{"formula": "N on O's site near the interface of Al2O3 on GaN(0001)", "case": "4.6 Å into the amorphous Al2O3 from interface 2, the N face, (000-1), of GaN against Al2O3, at a site bonded to 3 Al", "xc": "DFT-HSE06", "remark": "one site in one model; this method missed its lab check", "defect transition level (+1/0) above EV of GaN [eV]": 0.96, "conduction band minimum of GaN minus the (+1/0) charge transition level [eV]": 2.25, "Fermi level above the amorphous Al2O3 VBM at which charge states +1 and 0 have equal formation energy [eV]": 1.93, "(+1/0) charge transition level below the CBM of amorphous Al2O3 [eV]": 3.51, "defect transition level (0/-1) above EV of GaN [eV]": 1.71, "conduction band minimum of GaN minus the (0/-1) charge transition level [eV]": 1.50}
{"formula": "substitutional N on the O site near the interface of SiO2 on the polar faces of GaN", "case": "6.0 Å from the N-face GaN (000-1) interface (interface 2) into the amorphous SiO2, bonded to 2 Si", "xc": "TASK", "remark": "one site in one model; a metastable level in HSE06; includes a wider rearrangement of the stack; not converged with the cell's size; the same calculation in HSE06 missed its lab check", "defect transition level (+2/+1) above EV of GaN [eV]": 1.10}
{"formula": "an N vacancy with added F near the interface of Si3N4 on the polar faces of GaN", "case": "1.2 Å into the amorphous Si3N4 from interface 1, the Ga face, (0001), of GaN against Si3N4", "xc": "TASK", "remark": "one site in one model; a metastable level in HSE06; the same calculation in HSE06 missed its lab check", "defect transition level (+2/+1) above EV of GaN [eV]": 2.38, "defect transition level (+1/0) above EV of GaN [eV]": 1.59}